When the gas-phase dissociative ionization e⁻ + NHtBu → NtBu⁺ (rearranged) + H + 2 e⁻ (parent molecule: tert-butylaminyl radical) is calculated with PBE0-D3(BJ)//ωB97X-D3(BJ) (remark: not checked against measurements), the thermochemical threshold at 0 K is 9.48 eV.
We ran PBEsol on Ca and Ti co-doped wurtzite AlN (8.33% and 8.33% of cation sites, respectively) (zero external stress, random alloy modelled by one Al40Ca4Ti4N48 SQS) and found that its longitudinal acoustic velocity along c (open circuit) is 9.56 km/s.